Simulation summary

Within r²SCAN + SOC, Li3MnTaO6 (space group C2) is found to have a magnetic anisotropy constant K of 0.017 MJ/m³ and a magneto-crystalline anisotropy energy E_MCA of 0.011 meV per magnetic atom.

tetragonal Ti2FeAl (space group P4/mmm) was studied in r²SCAN + SOC, where its magnetic anisotropy constant K equals 0.043 MJ/m³ and its magneto-crystalline anisotropy energy E_MCA equals 0.016 meV per magnetic atom.